Calculated properties

## monoclinic OSSb2Se in C2/m
rVV10 results
formation energy from the elements: -0.7 eV/atom

## cubic AlMgPtRh in F-43m
HSEsol results
calculated electronic band gap: 0.0 eV

## BaCdAgGe2 in I-4m2
HSE06 results
mean density of states in a window of roughly ±0.2 eV centred on EF: 0.222 states/eV per atom

## rhombohedral Cd4S6SeZn3 in R3m, pressure: 4 GPa
Stillinger-Weber (force field) results
frequency of the lowest Γ-point optical mode (negative values denote imaginary frequencies): 39.57 cm-1

## trigonal AlAs2Ga2P in P3m1, pressure: 4 GPa
WC results
calculated minimum direct band gap: 1.276 eV

## monoclinic Cd2K2OSe2 in C2/m, +3% isotropic strain within the (010) plane
LDA results
calculated electronic band gap: 1.0 eV

## tetragonal Hg2S4SnZn in I-42m
HSE06 results
calculated electronic band gap: 1.1 eV

## tetragonal Al2AsIn2P3 in P-4m2, cell parameters taken from In2Ga2P3As
OFR2 results
calculated electronic band gap: 1.3 eV